{"formula": "MnPd4", "sg": "I4/m", "xc": "r²SCAN", "bulk modulus [GPa]": 166}